* tetragonal MgNaAgSnS4 in I-4: vdW-DF3-opt2 (remark: doubtful: the cell and its end members may not have kept one structure) energy of mixing ΔE_mix (reference states: MgAg2SnS4 and MgNa2SnS4, both in space group I-4) 17.04 meV atom⁻¹